First-principles data

We ran r²SCAN+rVV10 on the reaction Si-O + H2 → Si-H + H-O of one molecule with one Si-O bond in amorphous-phase Si$_4$O$_5$N$_2$ (at one 1.65 Å bond picked as typical, with the attacked Si bonded to 2 O and 2 N, and the leaving O to 2 Si at an angle of 139° to the bond) (remark: barely checked against measurements; a learned potential made the glass; probably about 0.2 eV too low, to judge by coupled cluster on molecules; the highest of 2 saddles) and found that its reaction barrier measured from the free molecule and the empty glass is 2.65 eV and its energy barrier relative to the most stable pre-reaction complex at the bond is 2.53 eV.
We ran rev-vdW-DF2//r²SCAN+rVV10 on the reaction Al* + F* + H2O(g) → Al(OH)* + HF(g) at a top Al atom (originally bonded to 5 F) on α-AlF3(01-12) at its fivefold site (1.92 nm² cell) (remark: not checked against measurements) and found that its ligand uptake energy (negative = exothermic) is 0.04 eV.
We ran r²SCAN on HSE06 geometries on a substitutional Ag impurity at the Ti site in tetragonal STO (charge -2, spin 1/2, about Ci symmetry, nucleus: Ag with 6 O at 2.07 to 2.24 Å, part of the defect and with the most spin) (remark: transition-metal guests' couplings missed their lab check; some of the distortion may be the host's own; the orbital term is left out, and may be large) and found that its isotropic component of the silver-107 hyperfine tensor is 80.9 MHz and its ¹⁰⁷Ag dipolar hyperfine coupling T (A$_∥$ = a$_{iso}$ + 2T) is -30.5 MHz.
When interstitial O in amorphous Ga2O3 (at a site where it rests at charge 0 as a peroxide ion, with O bonded to Ga at 2.14 Å, Ga at 2.16 Å, and O bonded to Ga at 1.84 Å) is calculated with HISS (remark: a learned potential made the glass; not checked against measurements, and a related check on crystals missed; a single hole may be bound too weakly; one site in one model; a lower form of another sort isn't counted), the U_eff is -1.36 eV.
We ran rev-vdW-DF2 on r²SCAN+rVV10 geometries on the reaction Na-O + NH3 → Na-NH2 + H-O of one molecule with one Na-O bond in amorphous-phase Na$_2$Si$_2$O$_5$ (at one 2.27 Å bond picked for a low transition state, with the attacked Na bonded to 4 O, and the leaving O to 1 Si and 3 Na at angles of 88°, 120° and 139° to the bond) (remark: not checked against measurements; a learned potential made the glass; other bonds change too; the search is unsure in glasses with a metal; includes a lasting rearrangement of the glass) and found that its energy of the pre-reaction complex relative to the gas-phase molecule and the bare glass is -0.66 eV.
When the second transition state in the aqueous oxidation of the Si-C bond of Si(OH)2F-CH3 (a cluster model of a low-k organosilicate) by H2O2 (3 further explicit waters, etchant at 1 mol/L, multistep oxidation; at this point: C-O forms, Si-C breaks and O-O breaks) is calculated with ωB97M-V/SMD//B3LYP-D4 (remark: probably too high, as this functional overestimates saddles with a long O-O bond), the Si-C WBO (bond to leaving group) is 0.55, the IAO partial charge of the central Si is 1.87 e and the IAO charge on the leaving C is -0.80 e.
We ran G0W0@ωB97X-D3(BJ)//ωB97X-D3(BJ) on gaseous SbCl2(NiPr2) (name: dichloro(diisopropylamido)antimony) (remark: not checked against measurements) and found that its electron binding energy of occupied level 2, numbered downward from the highest with degenerate levels taken together is 9.8 eV, its electron binding energy of occupied level 3, numbered downward from the highest with degenerate levels taken together is 11.0 eV, its electron binding energy of occupied level 4, numbered downward from the highest with degenerate levels taken together is 11.4 eV, its electron binding energy of occupied level 5, numbered downward from the highest with degenerate levels taken together is 11.4 eV, its electron binding energy of occupied level 6, numbered downward from the highest with degenerate levels taken together is 11.7 eV and its electron binding energy of occupied level 7, numbered downward from the highest with degenerate levels taken together is 12.4 eV.
We ran r²SCAN on an ordered alloy formed by replacing 1 out of every 8 P atoms with Te in indium(III) phosphide (InP) [F$\bar{4}$3m] (neutral In8P7Te cell of symmetry F-43m, in tension along [111], other stresses relaxed) and found that its lateral strain normal to both the tensile axis and [1$\bar{1}$0] at 15% elongation is -2.8 %, its lateral strain normal to both the tensile axis and [1$\bar{1}$0] at 16.7% elongation is -2.9 %, its lateral strain normal to both the tensile axis and [1$\bar{1}$0] at 17.5% elongation is -2.9 %, its lateral strain normal to both the tensile axis and [1$\bar{1}$0] at 18.8% elongation is -2.9 % and its lateral strain normal to both the tensile axis and [1$\bar{1}$0] at 20% elongation is -2.7 %.
We ran DD-RSH-CAM on a substitutional Sc impurity at the Si site in quartz (silicon dioxide) [P3$_2$21] (remark: this method missed its lab check) and found that its lowest stable defect charge state is -1 e.
When In on Al's site near the interface of Al2O3 on As-terminated In0.5Ga0.5As(001) (5.1 Å into the amorphous Al2O3 from interface 1, the upper As-terminated (001) face of In0.5Ga0.5As against Al2O3, at a site bonded to 5 O) is calculated with r²SCAN (remark: one site in one model; a metastable level in HSE06; the glass itself may hold the carrier; includes a wider rearrangement of the stack; not converged with the cell's size; the same calculation in HSE06 missed its lab check), the ε(-1/-2) − E$_{VBM}$, In$_{0.5}$Ga$_{0.5}$As is 0.19 eV.
We ran harmonic transition-state theory on optB88-vdW//rev-vdW-DF2 on the reaction Si3H8* → SiH3SiHSiH3* + H* on Ni-terminated δ-Ni2Si(100) (axes b < a < c) precovered with 2.9 CH2CHCH2 per nm² (1.05 nm² cell) (remark: the same calculation in rev-vdW-DF2 missed its lab check on clean surfaces' barriers; the layer rearranges into a higher form than its reference, and a lower one may exist; an adsorbate has partly split; it may split as it lands) and found that its log10(k$_f$/s⁻¹) at 200 °C is 10.8, its log10(k$_f$/s⁻¹) at 300 °C is 11.3 and its log10(k$_f$/s⁻¹) at 400 °C is 11.6.
We ran binary-encounter-Bethe (BEB) theory on G0W0 levels//ωB97X-D3(BJ) on gaseous PFBr2 (name: dibromofluorophosphine) (remark: this method missed its lab check) and found that its total electron-impact ionization cross section at the peak is 12.3 Å².